Computed values

| formula | symmetry | case | theory | remark | result |
|---|---|---|---|---|---|
| Sn2GaCuO6 | R3 | - | r2SCAN | - | lattice constant a 5.322 Å; lattice constant c 13.89 Å; density 6.823 g/cm³; mean distance to the nearest neighbour 2.012 Å; mean distance from Sn to its 6 nearest neighbours 2.092 Å |
| CrMo2TaN2 | P4mm | O_N defect (next to 4 Cr, 1 Mo and 1 Ta), 1 in 8 | r2SCAN | - | density of states within about 0.4 eV of the Fermi level 0.387 states/eV per atom; spin polarisation near the Fermi level 27.17 %; net spin moment of the cell 8.603 μB; largest spin moment on one atom 2.542 μB |
| GaMn2V(110) | Fm-3m | 6.1 Å film | r2SCAN | doubtful | net magnetic moment 1.24 μB/atom |
| Al3Cu | R-3m | Hg_Al defect (site 1 of 4), 1 in 24 | r2SCAN | - | density of states within about 0.4 eV of the Fermi level 0.346 states/eV per atom |
| Zn2HgCd2S5 | Cm | neutral Va_Zn defect (site 1 of 2), 30-atom cell, from the pure elements | r2SCAN+rVV10 | - | formation energy 4.45 eV |
| Sc3C | Immm | - | HSE06 | - | theoretical band gap 0.00 eV |
| AcZnAsO | P4/nmm | (100) surface, 4.1 Å film | HSEsol | - | electron affinity 2.98 eV |
| In3Se(10-10) | R-3m | 5.7 Å film | LDA | - | work function 4.17 eV |
| K3BP2(110) | C2/c | 12.3 Å film | r2SCAN | - | surface energy 0.27 J/m2 |
| Zr2Si(001) | I4/mmm | 7.6 Å film | r2SCAN+SOC | - | density of states within about 0.2 eV of the Fermi level 1.103 states/eV per atom |
| Ba2AgSbO6 | I4/m | (100) surface, 5.6 Å film | HSE06 | - | theoretical smallest direct gap 1.477 eV |
| AlPt2Ti(110) | P4/mmm | 6.0 Å film | HISS+SOC | doubtful | density of states within about 0.2 eV of the Fermi level 0.371 states/eV per atom |
| SnGa3Ni4Sr2 | C222 | Cu_Ni defect (site 2 of 3), 1 in 12 | HSE06 | - | density of states within about 0.4 eV of the Fermi level 0.406 states/eV per atom |
| Sc2S3 | P-3m1 | 2D slab, 1 layer | MACE-MPA-0+D3(BJ) (machine-learned potential) | - | cleavage energy 0.33 J/m2 |
| Cu2YLaO2Te2 | P4mm | As_Te defect (site 1 of 2), 1 in 8 | r2SCAN | - | lattice constant a 4.066 Å; lattice constant c 9.334 Å; mean distance from the doped site to its 4 nearest neighbours 2.422 Å; change in volume per atom -1.349 % |
| TiIrCo2 | P4/mmm | Hf substituting for Ti, 1 in 8 | r2SCAN | - | density of states within about 0.4 eV of the Fermi level 1.006 states/eV per atom |